Task: estimate the rev-vdW-DF2 result for the MoSi$_{2}$(10-11) surface reaction SiHBr* → SiBr* + H* (hexagonal crystal structure, Si-terminated slab).
Answer: d$_{TS}$(Si-H), breaking bond 1.97 Å, imaginary frequency of the transition state (magnitude, rigid slab) 179 cm-1, net atomic Bader charges summed over the adsorbate in the transition state -0.28 e and ZPE(TS) − ZPE(reactant state) -0.08 eV

Q: What does r2SCAN+rVV10//rev-vdW-DF2 give for SiCl3CH3 adsorbed on Si-terminated C54-TiSi2(111) (remark: the same calculation in rev-vdW-DF2 missed its lab check on binding energies)?
A: The Gibbs free energy change on adsorption (harmonic) at 200 °C and 10 Pa is 0.81 eV, the Gibbs free energy change on adsorption (harmonic) at 300 °C and 10 Pa is 1.05 eV and the Gibbs free energy change on adsorption (harmonic) at 400 °C and 10 Pa is 1.29 eV.

Q: What does ωB97M-V//ωB97X-D3(BJ) give for the gas-phase dissociation HCNH⁺ → HCN + H⁺ (parent molecule: iminomethyl radical) (remark: not checked against measurements)?
A: The energy of dissociation at 0 K is 7.20 eV.

Task: estimate the r2SCAN+rVV10 result for the band of the Hf-Cl stretch of Cl bonded to two Hf (one mode per cell) at the reacting site after the step O-H* + O-HfCl3* → (O)2HfCl2* + HCl (earlier: HfCl4 binds at O-H and loses Cl as HCl) on (-111) facet of monoclinic HfO$_{2}$ hydroxylated to 2.3 terminal and 2.3 bridging OH sites per nm² (A$_{cell}$ = 1.3 nm²) (remark: such values missed their lab check in r2SCAN+rVV10; the product may have lower forms).
Answer: harmonic frequency 350 cm-1 and harmonic vibrational frequency upon H-to-D isotopic substitution 350 cm-1

Q: What does r2SCAN+rVV10//rev-vdW-DF2 give for the reaction Ir(EtCp)(cod)* → Ir(cyclo[CCH2CH2CHCHCH2CH2CH])(EtCp)* + H* on Ir(111) precovered with 1.2 (EtCp) per nm² (1.61 nm² cell, cod: 1,5-cyclooctadiene) (remark: the same calculation in rev-vdW-DF2 missed its lab check on clean surfaces' barriers; any barrier to entering the layer is left out)?
A: The saddle-point energy with respect to the gaseous reactant is -1.01 eV.

Task: estimate the r²SCAN result for interstitial H near the interfaces of the Hf$_{0.5}$Zr$_{0.5}$O$_{2}$/SiO$_{2}$/Si(001) structure (2.8 Å into the amorphous SiO2 from interface 3, the second interface of SiO2 with Hf0.5Zr0.5O2, bonded to 1 O at charge +1, bonded to 1 Hf at charge -1) (remark: one site in one model; the same calculation in HSE06 missed its lab check).
Answer: energy of the +1/-1 charge transition level above the valence-band maximum of silicon 0.38 eV

Q: What does optB88-vdW//r2SCAN+rVV10 give for the reaction RuCpEt(CO)2 → RuC9H10O2* (in which the surface's Si-N bond parts; RuCpEt(CO)2 = dicarbonyl(cyclopentadienyl)(ethyl)ruthenium) at a full inhibitor layer of acetylacetone (enol) (bound by Hacac + NH2* → C5H7O2* + NH3; 3.4 per nm²) on non-crystalline Si$_{3}$N$_{4}$ with 4.3 surface NH$_{2}$ and 4.3 surface NH per square nanometer (slab cell with a surface area of 1.16 nm²) (remark: not checked against measurements; from a constrained structure, not a true saddle; its edge-sharing tetrahedra may be unusually reactive; one patch of a glass that a learned potential made; the slab has a lower form)?
A: The E$_{TS}$ − E(separated reactants) is 4.55 eV, the reaction barrier from the adsorbed state is 5.38 eV and the increase in TS energy caused by the inhibitor, relative to the uninhibited surface, each at its best site is 4.31 eV.

Q: What does r²SCAN give for an O atom (of a hydroxyl; neighbours Zn at 2.00 Å (which has 4 O), Zn at 2.04 Å (4 O), In at 2.39 Å (6 O); H at 0.967 Å; 0.97 Å from the defect) at an O vacancy holding two H (charge +2; as one H on metal and a hydroxyl; the missing O was bonded to 2 In and 2 Zn; nearest metals In at 2.0 Å, Zn at 2.5 Å, In at 2.8 Å, Zn at 3.1 Å and Zn at 3.5 Å) in amorphous In-Ga-Zn-O (In:Ga:Zn = 1:1:2) (remark: not checked against measurements; a learned potential made the glass; without the cell's charged background, about 0.2 eV higher per unit of positive charge; with the core hole its sign may differ)?
A: The initial-state oxygen 1s core-electron binding energy minus its mean value in the film without defects is 1.36 eV and the O 1s binding energy shift in the initial-state approximation, relative to the same atom without the defect is 1.53 eV.